Computed values

1. NiAu5Cu6 [Cmmm], neutral Au vacancy (V_{Au}) (site 1 of 3), cell size N_atoms = 36: hybrid DFT (HSE06) density of states within about 0.4 eV of the Fermi level 0.232 states/eV per atom